According to r2SCAN+rVV10 on rescaled r2SCAN geometries, I at a vacancy trap site in W (Pm-3n, No. 223) (lowest-energy W site) (remark: not checked against measurements; the small cell strains the interstitial, raising its energy) has a log10 of the vacancy concentration per host atom required to trap 50% of the I at 100 °C of -147.7, a log10 of the vacancy concentration per host atom required to trap 50% of the I at 400 °C of -81.7 and a log10 of the vacancy concentration per host atom required to trap 50% of the I at 800 °C of -51.2.